DFT results

crystal & space group & functional & theoretical QP gap Eg (G₀W₀, no e–h interaction) [eV] \\
\hline
tetragonal lithium tetrachlorozincate & #121 & G0W0 from r²SCAN, before the exciton & 8.21 \\
Al2(SeO3)3 & P63/m & G0W0 from r²SCAN, before the exciton & 7.71 \\
rhombohedral yttrium oxyfluoride & - & G0W0 from r²SCAN, before the exciton & 7.64 \\
spinel CdRh₂O₄ & - & G0W0 from r²SCAN, before the exciton & 2.17 \\